Simulation summary

With PBEsol, we obtain for vacancy-compensated Ca-doped HfO$_2$ (monoclinic, P21/c) with 3.12% Ca on cation sites and 1.56% vacancies on O sites (epitaxially strained to the (111) plane of the polar phase at -1% biaxial strain, in its own lowest-energy orientation, single Hf$_{31}$CaO$_{63}$ SQS) (remark: not checked against measurements; the monoclinic phase is strongly distorted) a theoretical band gap (counting any defect levels) of 3.88 eV.

With r2SCAN+rVV10, we obtain for the 180° domain wall on (21-30) in wurtzite BeO (an IDB* with a kink every 2½ cells, whose step moves those kinks, at -4% biaxial strain across the polar axis) (remark: not checked against measurements; small changes of the gap are unreliable) a theoretical band gap (of a single domain, on the supercell's k-mesh) of 9.02 eV, a theoretical band gap (with the walls, on the supercell's k-mesh) of 9.07 eV, a valence band edge relative to the single-domain value of -0.04 eV and a CBO relative to a single domain of 0.01 eV.

Calculations on α-PbO$_2$-structured TiO$_2$ with 1 Zr replacing Ti for every 16 formula units (unstressed C2 phase) with HSE06 on r2SCAN+rVV10 geometries (remark: not checked against measurements; the α-PbO2-type cell's phonons weren't tested) yield a theoretical band gap of 4.30 eV.

Calculations on lanthanum-doped zinc blende Al$_{0.75}$Sc$_{0.25}$N, 16.7 at.% on the cation sublattice (no applied stress, one SQS realization with cell contents Al$_{28}$Sc$_{12}$La$_8$N$_{48}$) with HSE06 on r2SCAN+rVV10 geometries (remark: this method missed its lab check) yield a theoretical band gap (counting any defect levels) of 3.29 eV.

Calculations on ZrO$_2$ in the antipolar orthorhombic Pbca structure with a non-compensated O vacancy content of 1.56% (per O site) (Zr$_{32}$O$_{63}$ supercell, zero stress) with r2SCAN (remark: not checked against measurements) yield a theoretical band gap (counting any defect levels) of 1.65 eV.

With HSE06 on r2SCAN+rVV10 geometries, we obtain for Sc-doped wurtzite AlN with Sc on 41.7% of cation sites, filling adjacent (0001) planes one after another (Al$_{28}$Sc$_{20}$N$_{48}$ supercell, zero stress) (remark: this method missed its lab check) a theoretical band gap (counting any defect levels) of 4.54 eV.

Calculations on rocksalt GaN with O on 6.25% of the anion sites and compensating vacancies on 2.08% of the cation sites (Ga$_{47}$N$_{45}$O$_3$ supercell, zero stress) with LDA (remark: the same calculation in HSE06 missed its lab check) yield a theoretical band gap (counting any defect levels) of 0.67 eV.

With HSE06 on r2SCAN+rVV10 geometries, we obtain for HfO$_2$:La,Sc (antipolar Pbca, La = 3.12% of cations, Sc = 3.12% of cations, compensating V_O = 1.56% of O sites) (no applied stress, one SQS realization with cell contents Hf$_{30}$LaScO$_{63}$) (remark: not checked against measurements) a theoretical band gap (counting any defect levels) of 5.24 eV.